crystal & symmetry & case & theory & remark & energy of substitution [eV] \\
\hline
O3-NaTiO2 & R-3m & Zr substituting for Ti, 1 in 7 & LAK & doubtful: it includes the strain energy of another functional's geometry & -0.4 \\
WO3 & P4/nmm & P substituting for O (next to 1 W), under -0.8% of biaxial strain in the (001) plane, 1 in 24 & LDA & - & 7.0 \\
YScGaN3 & P3m1 & S substituting for N (next to 3 Ga and 3 Y), under -3% of biaxial strain in the (0001) plane, 1 in 12 & PBE & - & 1.5 \\
ordered CdSe0.5Te0.5 & P3m1 & Cl substituting for Se, 1 in 9 & PBE+D3(BJ) & - & 0.2 \\